Calculated properties

Compound & Space group & Case & Functional & Remark & Result \\
\hline
Zn$_3$Mg$_4$O$_7$ & I4/mmm & - & r2SCAN meta-GGA & - & directionally averaged hole effective mass (harmonic mean) 0.831 m0 \\
In$_2$ZnTi & P4/mmm & on the lattice of ScZnIn2 & TPSS & doubtful & average Fermi velocity 5.175 10⁵ m/s \\